DFT results

fergusonite LaNbO4 [C2/c, no. 15], oxygen vacancy defect, site 8f at 0.15 0.29 0.66 by r2SCAN with HSE06 band edges (remark: further charges may be stable) -> emission width at 300 K (hole capture at charge +1) 0.69 eV
Ca1 Ga2 Se4 [I422, no. 97], lithium dopant on a calcium site by DD-RSH-CAM (remark: further charges may be stable) -> transition level above valence band (+1/0) 0.12 eV, transition level below conduction band (+1/0) 2.99 eV, transition level above valence band (0/-1) 0.34 eV, transition level below conduction band (0/-1) 2.78 eV